Computed values

DFT-r2SCAN predicts that BiAuCa2 (space group Fm-3m) has a bulk modulus of 46 GPa.
DFT-r2SCAN gives Ta48Ge15S (space group P1) a bulk modulus of 214 GPa.
r2SCAN+rVV10 predicts that Ca3Pd3B4O12 (space group I-43d) has a bulk modulus of 76 GPa.
DFT-r2SCAN predicts that WAl2O6 (space group Pnma) has a bulk modulus of 139 GPa.
DFT-r2SCAN predicts that Co2ZnN2 (space group P-3m1) has a bulk modulus of 214 GPa.
DFT-r2SCAN predicts that CrSc3O6 (space group R-3) has a bulk modulus of 192 GPa.
r2SCAN+rVV10 predicts that NaSn2Sb2 (space group R3m) has a bulk modulus of 31 GPa.
r2SCAN+rVV10 gives ordered SnSe0.75S0.25 (space group R-3m) a bulk modulus of 28 GPa.
DFT-r2SCAN predicts that In4Al4Se3S5 (space group Cc) has a bulk modulus of 19 GPa.
r2SCAN+rVV10 gives La4GeS3 (space group I4/mmm) a bulk modulus of 78 GPa.
DFT-r2SCAN predicts that LiAgHgSnS4 (space group I-4) has a bulk modulus of 46 GPa.
DFT-r2SCAN predicts that SnAgSbTe3 (space group P3m1) has a bulk modulus of 44 GPa.